Calculations on the dissociation of adsorbed HCHO into adsorbed CH2 and O on F-precovered Rh(111) (11.9 F atoms per nm²) (simulation cell of 1.01 nm² in the surface plane) with harmonic transition-state theory on r2SCAN+rVV10//rev-vdW-DF2 (remark: the same calculation in rev-vdW-DF2 missed its lab check on clean surfaces' barriers; the barrier may be too high, as the path starts above the reactants' lowest state; the layer rearranges into a higher form than its reference, and a lower one may exist; the slab's lower magnetic state isn't used) yield a log10 of the forward rate constant in s⁻¹ (200 °C) of -18.4, a log10 of the forward rate constant in s⁻¹ (300 °C) of -13.1, a log10 of the forward rate constant in s⁻¹ (400 °C) of -9.3, a log10 of the backward rate constant in s⁻¹ (300 °C, per site at unit coverages) of -2.2 and a log10 of the reaction probability per collision from the gas (300 °C, if the layer doesn't block it) of -18.0.
Calculations on the formation of Ir(CH3C(O)CHC(CH2)O)(acac)* and H* from Ir(acac)2* on Ir(100) (acac: acetylacetonate) with harmonic transition-state theory on optB88-vdW//rev-vdW-DF2 (remark: the same calculation in rev-vdW-DF2 missed its lab check on barriers; the barrier may be far too high, as the path may not begin at the reactant's lowest pose) yield a log10 of the forward rate constant in s⁻¹ (200 °C) of 2.1, a log10 of the forward rate constant in s⁻¹ (300 °C) of 3.7, a log10 of the forward rate constant in s⁻¹ (400 °C) of 4.8 and a log10 of the backward rate constant in s⁻¹ (300 °C, per site at unit coverages) of -1.4.
Calculations on the elementary step SiH3Cl* → SiH2Cl* + H* on the Si termination of tetragonal WSi2(112) at 6.4 nm⁻² Br precoverage (simulation cell of 1.24 nm² in the surface plane) with harmonic transition-state theory on rev-vdW-DF2 (remark: this method missed its lab check on clean surfaces' barriers; the surface itself rearranges; the layer has a lower arrangement that the search missed; the layer rearranges into a higher form than its reference, and a lower one may exist) yield a log10 of the forward rate constant in s⁻¹ (200 °C) of -0.4, a log10 of the forward rate constant in s⁻¹ (300 °C) of 1.8 and a log10 of the forward rate constant in s⁻¹ (400 °C) of 3.3.
Calculations on the reaction SiH3CH3* → SiH2CH3* + H* on Si-terminated Mo3Si(110) precovered with 7.4 CH3 per nm² (1.35 nm² cell) with harmonic transition-state theory on r2SCAN+rVV10//rev-vdW-DF2 (remark: the same calculation in rev-vdW-DF2 missed its lab check on clean surfaces' barriers; the layer rearranges into a higher form than its reference, and a lower one may exist; the layer has a lower arrangement that the search missed) yield a log10 of the forward rate constant in s⁻¹ (200 °C) of 10.3, a log10 of the forward rate constant in s⁻¹ (300 °C) of 10.8 and a log10 of the forward rate constant in s⁻¹ (400 °C) of 11.2.
With harmonic transition-state theory on optB88-vdW//rev-vdW-DF2, we obtain for the reaction Hf(NH2)CpCl2* → Hf(NH2)CpCl* + Cl* on Hf/N-terminated HfN(100) (remark: the same calculation in rev-vdW-DF2 missed its lab check on barriers) a log10 of the forward rate constant in s⁻¹ (200 °C) of 9.7, a log10 of the forward rate constant in s⁻¹ (300 °C) of 10.3 and a log10 of the forward rate constant in s⁻¹ (400 °C) of 10.6.
With harmonic transition-state theory on RPBE//rev-vdW-DF2, we obtain for ScBr3* + H* → ScBr2* + HBr* on ScSi(010) (axes c < a < b) with mixed Sc/Si termination (remark: the path's real top is probably higher; probably too high; only an estimate, as no saddle converged) a log10 of the forward rate constant in s⁻¹ (200 °C, per site at unit coverages) of -17.8, a log10 of the forward rate constant in s⁻¹ (300 °C, per site at unit coverages) of -12.1 and a log10 of the forward rate constant in s⁻¹ (400 °C, per site at unit coverages) of -8.1.
With harmonic transition-state theory on optB88-vdW//rev-vdW-DF2, we obtain for the reaction SiBrCl2* → SiCl2* + Br* on Si-terminated ZrSi2(021) (axes c < a < b) (remark: the same calculation in rev-vdW-DF2 missed its lab check on barriers) a log10 of the forward rate constant in s⁻¹ (200 °C) of 8.9, a log10 of the forward rate constant in s⁻¹ (300 °C) of 9.6, a log10 of the forward rate constant in s⁻¹ (400 °C) of 10.0 and a log10 of the backward rate constant in s⁻¹ (300 °C, per site at unit coverages) of 3.5.
Calculations on the reaction Cu(CF3C(O)CC(CF3)O)(vtms)* → Cu(vtms)* + CF3C(O)CC(CF3)O* on Al/Cu-terminated η2-CuAl(001) (axes b < c < a) (vtms: vinyltrimethylsilane, SiC5H12) with harmonic transition-state theory on optB88-vdW//rev-vdW-DF2 (remark: the same calculation in rev-vdW-DF2 missed its lab check on barriers) yield a log10 of the forward rate constant in s⁻¹ (200 °C) of 11.6, a log10 of the forward rate constant in s⁻¹ (300 °C) of 11.8, a log10 of the forward rate constant in s⁻¹ (400 °C) of 11.9 and a log10 of the backward rate constant in s⁻¹ (300 °C, per site at unit coverages) of 5.3.
With harmonic transition-state theory on optB88-vdW//rev-vdW-DF2, we obtain for SiH2CH3(a) → CH3(a) + SiH2(a) on the platinum (111) surface (remark: the same calculation in rev-vdW-DF2 missed its lab check on barriers; the path may rise further; only an estimate, as no saddle converged; further bonds break past the saddle) a log10 of the forward rate constant in s⁻¹ (200 °C) of 11.8, a log10 of the forward rate constant in s⁻¹ (300 °C) of 11.9, a log10 of the forward rate constant in s⁻¹ (400 °C) of 11.9 and a log10 of the backward rate constant in s⁻¹ (300 °C, per site at unit coverages) of 7.8.
With harmonic transition-state theory on RPBE//rev-vdW-DF2, we obtain for the reaction Ni(CH2CHCH2)(Cp)* → Ni(Cp)* + CH2CHCH2* on Al/Ni-terminated NiAl(110) precovered with 12.8 Al per nm² (0.94 nm² cell) (remark: the surface itself rearranges; the barrier may be far too high, as the path may not begin at the reactant's lowest pose; may be too fast, as any rise to the separated fragments isn't counted) a log10 of the forward rate constant in s⁻¹ (200 °C) of -0.6, a log10 of the forward rate constant in s⁻¹ (300 °C) of 1.8 and a log10 of the forward rate constant in s⁻¹ (400 °C) of 3.6.
Calculations on the reaction Ru(acac)3* → Ru(CH3C(O)CC(CH3)O)(acac)2* + H* on Al-terminated RuAl(100) precovered with 14.9 Al per nm² (1.61 nm² cell, acac: acetylacetonate) with harmonic transition-state theory on rev-vdW-DF2 (remark: this method missed its lab check on clean surfaces' barriers; the barrier may be far too high, as the path may not begin at the reactant's lowest pose; the layer is metastable; the barrier may be too low, as DFT didn't follow the whole path; may be too fast, as any rise to the separated fragments isn't counted) yield a log10 of the forward rate constant in s⁻¹ (200 °C) of -3.3, a log10 of the forward rate constant in s⁻¹ (300 °C) of -0.3, a log10 of the forward rate constant in s⁻¹ (400 °C) of 1.9 and a log10 of the reaction probability per collision from the gas (300 °C) of 0.0.
With harmonic transition-state theory on RPBE//rev-vdW-DF2, we obtain for the reaction SiHN(CH2CH(CH3)(O))(CH3)2* → SiN(CH2CH(CH3)(O))(CH3)2* + H* on Ni(111) a log10 of the forward rate constant in s⁻¹ (200 °C) of 9.2, a log10 of the forward rate constant in s⁻¹ (300 °C) of 10.0, a log10 of the forward rate constant in s⁻¹ (400 °C) of 10.5 and a log10 of the backward rate constant in s⁻¹ (300 °C, per site at unit coverages) of 8.6.
Calculations on TaCl5(ads) → TaCl4(ads) + Cl(ads) on TaSi2(10-12) (Si termination, Si precoverage 11.8 nm⁻²) (simulation cell of 1.53 nm² in the surface plane) with harmonic transition-state theory on rev-vdW-DF2 (remark: this method missed its lab check on clean surfaces' barriers; a ligand has nearly left the adsorbed molecule; may be too fast, as any rise to the separated fragments isn't counted) yield a log10 of the forward rate constant in s⁻¹ (200 °C) of 12.0, a log10 of the forward rate constant in s⁻¹ (300 °C) of 12.1 and a log10 of the forward rate constant in s⁻¹ (400 °C) of 12.2.
Calculations on the reaction SiH3N(CH3)2* → N(CH3)2* + SiH3* on Ru/Si-terminated CsCl-type RuSi(110) precovered with 12.3 F per nm² (0.97 nm² cell) with harmonic transition-state theory on rev-vdW-DF2 (remark: this method missed its lab check on clean surfaces' barriers; the surface itself rearranges; the layer rearranges into a lower form than its reference; an adsorbed state may be short-lived; it may split as it lands; the layer has a lower arrangement that the search missed; counts from the reactant's rearranged layer; the top may be too high, as its layer is in a higher form than the reactant's; may include a further rebuilding of the surface; only an estimate, as no saddle converged; may be too fast, as any rise to the separated fragments isn't counted) yield a log10 of the forward rate constant in s⁻¹ (200 °C) of -53.2, a log10 of the forward rate constant in s⁻¹ (300 °C) of -41.9 and a log10 of the forward rate constant in s⁻¹ (400 °C) of -33.9.
Calculations on the dissociation of adsorbed Ru(CH2CHCHCH2)(CO)3 into adsorbed Ru(CH2CHCHCH)(CO)3 and H on O-precovered Ru(0001) (10.1 O atoms per nm²) (simulation cell of 1.59 nm² in the surface plane) with harmonic transition-state theory on rev-vdW-DF2 (remark: this method missed its lab check on clean surfaces' barriers; a ligand is bound by another atom than usual; may be too fast, as any rise to the separated fragments isn't counted) yield a log10 of the forward rate constant in s⁻¹ (200 °C) of 3.5, a log10 of the forward rate constant in s⁻¹ (300 °C) of 5.1 and a log10 of the forward rate constant in s⁻¹ (400 °C) of 6.3.
With harmonic transition-state theory on rev-vdW-DF2, we obtain for the reaction Ni(CH2CHCH2)(Cp)* → Ni(CH2CHCH)(Cp)* + H* on Ni/Si-terminated NiSi(111) precovered with 7.8 Ni per nm² (1.16 nm² cell) (remark: this method missed its lab check on clean surfaces' barriers; an adsorbed state may be short-lived; the barrier may be far too high, as the path may not begin at the reactant's lowest pose; may be too fast, as any rise to the separated fragments isn't counted) a log10 of the forward rate constant in s⁻¹ (200 °C) of 3.7, a log10 of the forward rate constant in s⁻¹ (300 °C) of 5.3 and a log10 of the forward rate constant in s⁻¹ (400 °C) of 6.5.